formula  space group  system  measured  theory  electron affinity (EA) [eV]
VAlC2(10-10) surface  P63mc  14.2 Å thick  -  DFT (PBEsol)  5.1
SiO2(010) surface  Pna21  7.1 Å thick  SiO2 (amorphous): electron affinity 0.9 eV (298 K)  HSE06@PBE  3.9
ordered In0.5Al0.5N(11-20) surface  P3m1  5.0 Å thick  -  PBE0@PBE  3.8
Al2InAs2Sb(010) surface  Imm2  8.5 Å thick  -  HSE06@PBE  3.9